Q: What does PET-OMat-S (machine-learned potential) give for orthorhombic Cd2SnSe2Te [Imm2, #44]?
A: The heat of formation is -0.40 eV per atom.

Q: What does DFT (PBE) give for orthorhombic TaSbO5 [Pmc21, #26] (remark: doubtful: it includes the strain energy of another functional's geometry)?
A: The heat of formation is -1.98 eV per atom.

Task: estimate the revPBE result for trigonal YAlN2 [P3m1, #156].
Answer: heat of formation -1.28 eV per atom

Q: What does DFT (PBE) give for ZrTiC2 [Pmmn]?
A: The heat of formation is -0.70 eV per atom.

Q: What does PET-MAD-S 1.6 (machine-learned potential) give for rhombohedral AgSbS2 [R-3m, #166]?
A: The heat of formation is -0.22 eV per atom.
In the lab, AgSbS2 (phase not stated) shows a formation enthalpy of -103 kJ/mol (298 K, EMF).

Q: What does SevenNet-0+D3(BJ) (machine-learned potential) give for monoclinic HgZrTa2O8 [Cm, #8]?
A: The heat of formation is -2.51 eV per atom.

Task: estimate the DFT (PBE) result for Ba3Zr2S7 [I4/mmm] (remark: doubtful: it includes the strain energy of another functional's geometry).
Answer: heat of formation -1.88 eV per atom

Q: What does SevenNet-l3i5 (machine-learned potential) give for trigonal Li2CaZrO4 [P-3m1, #164] (remark: doubtful: it includes the strain energy of another functional's geometry)?
A: The heat of formation is -2.46 eV per atom.

Task: estimate the DFT (PBE) result for tetragonal Mg2SiO4 [I4/mmm, #139].
Answer: heat of formation -2.44 eV per atom
When Mg2SiO4 (forsterite, Pnma) is measured, the formation enthalpy is -2178 kJ/mol (298 K).

Q: What does rev-vdW-DF2 give for tetragonal Sb4PI [P4mm, #99]?
A: The heat of formation is 0.12 eV per atom.

Q: What does DFT (PBE) give for trigonal TiTaAlC [P-3m1, #164] (remark: doubtful: it includes the strain energy of another functional's geometry)?
A: The heat of formation is -0.66 eV per atom.

Task: estimate the PET-OMAD-S (machine-learned potential) result for hexagonal B2NAs [P-6m2, #187] (remark: doubtful: it includes the strain energy of another functional's geometry).
Answer: heat of formation 0.70 eV per atom

Task: estimate the PBE+U result for monoclinic Cs2LiFe3F12 [C2/m, #12].
Answer: heat of formation -2.87 eV per atom

Q: What does DFT (r2SCAN) give for Mg2Pb2Se3Te [P3m1]?
A: The heat of formation is -0.86 eV per atom.

Task: estimate the DFT (PBEsol) result for rhombohedral Sn2Ge5Pb [R3m, #160].
Answer: heat of formation 0.15 eV per atom

Q: What does MACE-MPA-0 (machine-learned potential) give for TaNbS5 [Imma]?
A: The heat of formation is -0.61 eV per atom.